DFT results

Calculations on gaseous PtS2 (name: platinum disulfide) with ωB97X-D3(BJ) yield a zero-point vibrational energy (ZPVE) of 0.063 eV. Calculations on a defect pair of C on the N site and C on the N site (CN–CN) in beta-silicon nitride in P63/m (charge -1, spin 1/2, on the N site with 3 Si at a mean 1.73 Å and the N site with 3 Si at a mean 1.73 Å, about C3h symmetry, nucleus: N with 3 Si at 1.74 Å, 3.0 Å from the atom with the most spin, mean of 2 alike) with r²SCAN on HSE06 geometries (remark: this charge is never the stable one) yield a ¹⁴N quadrupole coupling constant e²qQ/h of -2.26 MHz and a spin-up minus spin-down electron count in the atom's Voronoi cell of 0.028 electrons. With harmonic transition-state theory on rev-vdW-DF2, we obtain for the elementary step CH3OH* + * → CH2OH* + H* on Ru(0001) (remark: this method missed its lab check on barriers) a log10 of the forward rate coefficient in s⁻¹ at 200 °C of 6.6, a log10 of the forward rate coefficient in s⁻¹ at 300 °C of 7.5, a log10 of the forward rate coefficient in s⁻¹ at 400 °C of 8.2, a log10(k_rev/s⁻¹) at 300 °C, per site at unit coverages of 5.3 and a log10 of the reaction probability per gas-surface collision at 300 °C of -2.3. Calculations on a defect pair of an O interstitial defect and a N interstitial defect (O(i)–N(i)) in silicon-I (charge -1, Cs symmetry, local vibrational mode: the highest of 5, an asymmetric Si-O-Si stretch) with r²SCAN yield a mode kinetic energy fraction on the defect O of 0.76, a squared amplitude of the normalized mass-weighted eigenvector on a Si atom 1.64 Å from the defect O of 0.10, a squared amplitude of the normalized mass-weighted eigenvector on a Si atom 1.65 Å from the defect O of 0.09, a mode kinetic energy fraction on the defect N of 0.05 and a tilt of the defect O atom's oscillation direction away from ⟨111⟩ of 3 °.